Computed values

| compound | space group | system | theory | remark | substitutional energy [eV] |
|---|---|---|---|---|---|
| BaSrAg2Te2F2 | P4mm | S substituting for F, 1 in 8 | DFT-HSE06 | doubtful: it includes the strain energy of another functional's geometry | 4.9 |
| Sc$_2$VO$_5$ | I$\bar{4}$ | Nb$_\text{V}$ defect (4-fold site), 1 in 5 | r2SCAN+rVV10 | doubtful: it includes the strain energy of another functional's geometry | -0.6 |